DFT results

Compound  Symmetry  System  measured  Method  Remark  Result
Au4MnTe4  I-42m  -  -  PBEsol  -  elastic constant C13 57.09 GPa; elastic constant C33 95.74 GPa; elastic constant C44 1.72 GPa; largest local magnetic moment (spin contribution) 4.009 μB; νH 0.451
In₄Ga₂P₃As₃  P4̄m2  -  -  r2SCAN  -  elastic constant C13 51.15 GPa; elastic constant C33 103.3 GPa; elastic constant C44 46.59 GPa; νH 0.271; Vickers hardness (empirical model) 5.533 GPa; isotropic aggregate VP 4.805 km/s
SiBr₃ (hexabromodisilane)  R3̄  same cell size and shape as SiI₃  -  vdW-DF2  -  elastic constant C13 0.12 GPa; elastic constant C33 5.72 GPa; elastic constant C44 1.27 GPa; νH -0.086
ZrCr₂AlC₂  P6₃/mmc  -  -  r2SCAN  -  elastic constant C13 75.72 GPa; elastic constant C33 271.0 GPa; elastic constant C44 96.51 GPa; largest local magnetic moment (spin contribution) 1.967 μB; νH 0.225; isotropic aggregate VP 7.276 km/s
CoPt₄  I4/mmm  -  -  PBEsol  -  elastic constant C13 216.8 GPa; elastic constant C33 354.0 GPa; elastic constant C44 100.1 GPa; largest local magnetic moment (spin contribution) 1.921 μB; MAE (positive for easy axis) 0.309 meV atom⁻¹; volumetric magnetocrystalline anisotropy Kmc (positive for easy axis, negative for easy plane) 3.487 MJ/m³
Ca3SeTe2  P-3m1  on the lattice of Ca3STe2  -  HSE06  -  elastic constant C13 34.66 GPa; elastic constant C33 80.66 GPa; elastic constant C44 39.18 GPa; νH 0.245; isotropic aggregate VP 4.582 km/s; aggregate shear-wave velocity VS 2.662 km/s
PuRu₂  P6₃/mmc  -  -  r2SCAN  doubtful  elastic constant C13 133.1 GPa; elastic constant C33 223.8 GPa; elastic constant C44 9.32 GPa; largest local magnetic moment (spin contribution) 4.765 μB; νH 0.436
MoC (molybdenum monocarbide)  P6̄m2  same cell size and shape as VC  unstrained MoC (hexagonal): Poisson's ratio 0.204  r2SCAN  -  elastic constant C13 327.9 GPa; elastic constant C33 1327 GPa; elastic constant C44 365.3 GPa; νH 0.256; isotropic aggregate VP 10.17 km/s; aggregate shear-wave velocity VS 5.823 km/s